When the hydrogen-decorated oxygen vacancy close to the a-Al2O3/bixbyite-In2O3(001) interface (d_int = 1.2 Å (in a-Al2O3, from interface #1)) is calculated with HSE06 (remark: one site in one model; a lower structure may be missing; the passivant doesn't stay bonded at the defect; includes a wider rearrangement of the stack; its depth differs with its charge; not checked against measurements), the binding energy (positive if bound) relative to a free H atom (Fermi level at the VBM of bixbyite In2O3) is 5.76 eV, the binding energy (positive if bound) relative to a free H atom (Fermi level at mid-gap of bixbyite In2O3) is 4.46 eV and the binding energy (positive if bound) relative to a free H atom (Fermi level at the CBM of bixbyite In2O3) is 3.16 eV.

We ran transition-state theory on PBE0-D3(BJ) on the gas-phase reaction SeH(OtBu) → Se + tBuOH (remark: not checked against measurements; the products need a change of spin) and found that its log10 of the high-pressure rate constant in s⁻¹ (200 °C) is -4.9, its log10 of the high-pressure rate constant in s⁻¹ (300 °C) is -1.8 and its log10 of the high-pressure rate constant in s⁻¹ (400 °C) is 0.5.

We ran r2SCAN+rVV10 on monoclinic Hf0.5Zr0.5O2, space group P21/c, doped with ytterbium (12.5% of cation sites) and containing 3.12% compensating oxygen vacancies (fully relaxed, single Hf14Zr14Yb4O62 SQS) and found that its density is 8.029 g/cm³ and its effective polar phonon frequency is 344 cm-1.

We ran harmonic transition-state theory on r2SCAN+rVV10//rev-vdW-DF2 on the reaction COOH(a) → CO2(a) + H(a) on IrSi(011), Si termination, b < a < c axis convention (remark: the same calculation in rev-vdW-DF2 missed its lab check on barriers) and found that its log10 of the forward rate constant in s⁻¹ (200 °C) is 8.2, its log10 of the forward rate constant in s⁻¹ (300 °C) is 9.0, its log10 of the forward rate constant in s⁻¹ (400 °C) is 9.6 and its log10 of the backward rate constant in s⁻¹ (300 °C, per site at unit coverages) is 6.0.

We ran r2SCAN+rVV10 on rescaled r2SCAN geometries on interstitial O in AlRu [Pm-3m] (O2 partial pressure of 1 bar, provided no compound precipitates) (remark: not checked against measurements; beyond the dilute limit, so only a formal value) and found that its log10 of the solubility in O atoms per host atom (100 °C) is 9.8, its log10 of the solubility in O atoms per host atom (400 °C) is 3.4 and its log10 of the solubility in O atoms per host atom (800 °C) is 0.5.

When polar orthorhombic (Pca21) Hf0.5Zr0.5O2 with Ti on 6.25% of the cation sites ((001) film at -3% biaxial strain, one quasi-random Hf15Zr15Ti2O64 cell) is calculated with r²SCAN (remark: not checked against measurements), the lattice constant a is 5.107 Å, the lattice constant b is 4.880 Å and the lattice constant c is 5.161 Å.

We ran ωB97M-V//r2SCAN+rVV10 on NO/β-Ga2O3(010) (clean surface) (coverage 0.73 × 10¹⁴ cm⁻², molecular state) (remark: not checked against measurements; the surface is metastable, as it has a lower form; a bond of the surface opens) and found that its adsorption energy (negative if bound) is -0.65 eV.

We ran RPBE ΔSCF on r2SCAN+rVV10 geometries on a surface Ir atom (bonded to 12 Ir; 2.2 Å below the surface's top heavy atom; one of 16 alike) of bare Ir(111) slab and found that its core-level Ir 4f7/2 binding energy (from the Fermi level, calibrated to one measured line) is 60.96 eV and its core-level Ir 4f7/2 binding-energy shift (relative to the substrate's own line) is 0.15 eV.